Computed values

In the lab, HfN (Fm-3m) shows a work function of 3.7 eV.
Q: What does PBEsol give for B1 hafnium(III) nitride(001) surface (d_slab = 6.8 Å)?
A: The work function is 2.40 eV.

Task: estimate the PBE+D3(BJ) result for BiSbTe3 (C2/m).
Answer: lattice constant a 20.16 Å, lattice constant b 4.320 Å, lattice constant c 7.495 Å, density 7.314 g/cm³, mean distance to the nearest neighbour 3.043 Å and β of the conventional cell 97.04 °

Task: estimate the PBE result for a (110) slab of CdCu2 intermetallic (I4/mmm) (d_slab = 10.9 Å).
Answer: work function 4.48 eV

Task: estimate the PBEsol result for Ag incorporated on the Si sublattice (site 4 of 4) in silicon(IV) oxide (P1) (1 out of 8).
Answer: net spin moment of the cell 1 μB and largest spin moment on one atom 0.214 μB

Q: What does SCAN give for rock-salt lead monoselenide(110) surface (d_slab = 11.0 Å)?
A: The ionization potential is 4.66 eV.

Q: What does r²SCAN give for Al2AsGaP2(11-20) surface (P3m1) (d_slab = 3.9 Å)?
A: The ionization potential is 6.02 eV.

Task: estimate the PET-MAD-S 1.6 (machine-learned potential) result for vanadium incorporated on the Ti sublattice in TiTaC (titanium tantalum carbide) (Imma) (1 out of 8) (remark: doubtful: it relaxed to a cell whose proportions differ from the given one's by over 8%).
Answer: substitution energy 0.58 eV

Q: What does PBE+D3(BJ) give for a nanosheet of Cu2S2Se2W (Fmm2) (layer count 2)?
A: The cleavage energy is 0.45 J/m².

Q: What does PET-OMAD-S (machine-learned potential) give for In3PAsSb (Cm)?
A: The energy of formation is -0.14 eV per atom.

Task: estimate the MACE-MPA-0+D3(BJ) (machine-learned potential) result for Cd6Mg2S3Se4Te (Cm).
Answer: bulk modulus 47 GPa

Task: estimate the PBEsol result for a (100) slab of CoNiSi2 (cobalt nickel silicide) (P21) (d_slab = 8.8 Å).
Answer: mean distance to the nearest neighbour 2.246 Å, distance between the film's outermost nuclei 7.833 Å and shortest distance between two atoms 2.188 Å

Q: What does LDA give for TaTe2 (P63/mmc)?
A: The density of states within about 0.4 eV of the Fermi level is 0.589 states/eV per atom.

When SnO2 (P42/mnm) is measured, the electron affinity is 4.5 eV.
Q: What does r²SCAN give for the (001) surface of rutile SnO2 (P42/mnm) (6.4 Å film)?
A: The electron affinity is 5.94 eV.

Q: What does PBE give for Al7InN4P4 (Cm)?
A: The energy of mixing from In2NP and Al2NP in the Pmc21 structure is 37.69 meV/atom.

Task: estimate the PBE+D3 result for a (110) slab of KRbAu2 intermetallic (Fm-3m) (d_slab = 11.6 Å).
Answer: surface energy 0.42 J/m²

Task: estimate the LDA result for a (100) slab of WTiO4 (tungsten titanium oxide) (I-4m2) (d_slab = 3.9 Å).
Answer: density of states within about 0.2 eV of the Fermi level 0.506 states/eV per atom

Experimentally, CuBr (F-43m) has a formation enthalpy of -104.6 kJ/mol (sphalerite).
Q: What does MACE-MPA-0 (machine-learned potential) give for zinc-blende copper monobromide?
A: The energy of formation is -0.37 eV per atom.

Q: What does rVV10 give for Se3TaTeW (P3m1) (remark: doubtful)?
A: The density of states within about 0.4 eV of the Fermi level is 0.427 states/eV per atom.

Q: What does SevenNet-l3i5 (machine-learned potential) give for C substituting for N in wurtzite InN (P63mc) (under -1.5% of biaxial strain in the (0001) plane, 1 in 18)?
A: The substitution energy is 2.29 eV.

Task: estimate the LDA result for a neutral Br self-interstitial in Bi4BrCl3O4 (Amm2) (simulation box of 24 atoms).
Answer: calculated widest gap near the Fermi level 0.327 eV and calculated gap between filled and empty levels 0.000 eV

Task: estimate the HSEsol result for GeO4Ti (Pmn21).
Answer: calculated band gap 3.25 eV

Task: estimate the PBEsol result for chromium(III) tantalate (I41md).
Answer: energy of formation -2.52 eV per atom

Task: estimate the PBEsol+U result for BaO6SrTeZn (F-43m).
Answer: shear modulus (Hill average) 67.35 GPa, Young's modulus (Hill average) 173.3 GPa, highest zone-centre vibration of the computed cell 711.7 cm⁻¹, Poisson's ratio (Hill average) 0.286, longitudinal speed of sound in a polycrystal 5.785 km/s and transverse speed of sound in a polycrystal 3.164 km/s

Task: estimate the HSE06 result for CrGeTe2(001) surface (Pnnm) (d_slab = 8.1 Å).
Answer: net moment 1.00 μB per atom